{"formula": "Ca7MgZn2", "sg": "#139", "xc": "r2SCAN", "Ca 3d partial density of states at the Fermi level per eV per Ca atom": 0.62, "Zn 3d partial density of states at the Fermi level per eV per Zn atom": 0.003}
{"formula": "Zr6VIr5", "sg": "#65", "xc": "r2SCAN", "Zr 4d partial density of states at the Fermi level per eV per Zr atom": 0.44, "V 3d partial density of states at the Fermi level per eV per V atom": 1.02, "Ir 5d partial density of states at the Fermi level per eV per Ir atom": 0.51}
{"formula": "Ag4Zn8In", "sg": "Pmm2", "xc": "r2SCAN", "Ag 4d partial density of states at the Fermi level per eV per Ag atom": 0.038, "Zn 3d partial density of states at the Fermi level per eV per Zn atom": 0.005, "In 5s partial density of states at the Fermi level per eV per In atom": 0.11, "In 5p partial density of states at the Fermi level per eV per In atom": 0.34}
{"formula": "V2FeRh5", "sg": "#55", "xc": "r2SCAN", "V 3d partial density of states at the Fermi level per eV per V atom": 0.62, "Fe 3d partial density of states at the Fermi level per eV per Fe atom": 0.57, "Rh 4d partial density of states at the Fermi level per eV per Rh atom": 0.48}